Computed values

When TiMoS2Se2 in No. 156 is calculated with r²SCAN+rVV10, the density of states within about 0.4 eV of the Fermi energy is 0.203 states/eV per atom.
We ran PBEsol on GaBi2AlO6 in No. 146 and found that its mean atomic volume is 11.5 A^3/atom.
When the (11-20) surface of HfZrSe4 in R-3m (5.0 Å film) is calculated with PBEsol (remark: doubtful), the work function Φ is 4.84 eV.
We ran LAK on I_S in a sheet of germanium monosulfide (1/16 substitution) (remark: doubtful: it includes the strain energy of another functional's geometry) and found that its substitution energy E_sub is 1.89 eV.
We ran r2SCAN on the (001) surface of rock-salt KCl in Fm-3m (6.2 Å film) (remark: doubtful: it includes the strain energy of another functional's geometry) and found that its surface energy σ is 0.15 J m⁻². In experiments on it, the surface energy is 0.11 J/m² (single crystal, (001) face, 298 K, in air, cleavage).
When the (100) surface plane of hafnium oxide in No. 137 (film thickness 3.6 Å) is calculated with PBE (remark: doubtful: it includes the strain energy of another functional's geometry), the surface energy σ is 0.85 J m⁻².
We ran TPSS on Si10C8SnGe in No. 1 and found that its density of states within about 0.4 eV of the Fermi energy is 0.094 states/eV per atom.
When orthorhombic cesium lead bromide is calculated with PBEsol, the calculated lowest direct bandgap is 2.827 eV.
When the (11-20) surface plane of BaPbS2 in No. 166 (film thickness 8.7 Å) is calculated with rVV10, the ionization potential is 4.09 eV.
We ran PBEsol on the (11-20) surface plane of AlTaCSi in No. 160 (film thickness 6.1 Å) and found that its work function Φ is 4.10 eV.
We ran PBEsol on the (11-20) surface plane of Zn3S2Se in No. 156 (film thickness 7.7 Å) and found that its surface energy σ is 0.45 J m⁻².
When ordered CdTe0.5S0.5 in No. 8 is calculated with Stillinger-Weber (force field), the E_mix (ref. CdS and CdTe, both P63mc) is 23.83 meV per atom.
We ran HSE06@PBE on a freestanding sheet of silicon arsenide and found that its calculated band gap E_g is 2.38 eV.
When a neutral H interstitial in BiInO3 in R32 (30-atom cell) is calculated with PBEsol, the calculated largest energy gap near the Fermi level is 1.549 eV and the calculated gap between the highest occupied and lowest unoccupied levels is 0.000 eV.
When the (110) surface plane of VNbN2 in No. 36 (film thickness 7.9 Å) is calculated with PBEsol, the calculated band gap E_g is 0.00 eV.
When Ga3Al2PAs4 in R3m is calculated with PBE0, the calculated largest energy gap near the Fermi level is 2.558 eV and the calculated gap between the highest occupied and lowest unoccupied levels is 2.558 eV.
We ran r2SCAN on N_O (site 2 of 5) in B-type scandium oxide in No. 12 (1/18 substitution) and found that its total magnetization of the cell is 1 Bohr magnetons and its largest atomic spin magnetic moment is 0.621 Bohr magnetons.
We ran PBE+D3 on CuBi in P63/mmc and found that its density of states within about 0.2 eV of the Fermi energy is 0.410 states/eV per atom and its Fermi-surface average of v_F is 8.684 10⁵ m/s.
When Cu_Mg in MgHfSi2O7 in No. 5 (1/4 substitution) is calculated with r2SCAN (remark: doubtful: it includes the strain energy of another functional's geometry), the substitution energy E_sub is 5.27 eV.
When the (100) surface plane of tetragonal tungsten trioxide in No. 130 (film thickness 13.2 Å) is calculated with LDA, the electron affinity is 7.70 eV. In experiments on WO3 (P21/c), the electron affinity is 6.4 eV.
We ran PBEsol on V_N^{×} (next to 2 Hf, 2 Nb and 2 Ti) in HfTiNb2N4 in No. 25 (32-site supercell) and found that its average outward movement of the atoms coordinating the defect site is 0.028 Å and its largest host-atom relaxation distance is 0.079 Å.
When the (0001) surface of Ni2In3 in P-3m1 (15.9 Å film) is calculated with PBEsol, the work function Φ is 4.27 eV.
We ran HSE06 on a slab cut parallel to the (110) plane of mercury selenide (thickness of about 9 Å, with substitution of the outermost Se by Te) and found that its calculated lowest direct bandgap is 1.179 eV.
We ran RPBE+D3 on the (11-20) surface plane of CdSiCS in No. 156 (film thickness 10.0 Å) and found that its ionization potential is 4.66 eV.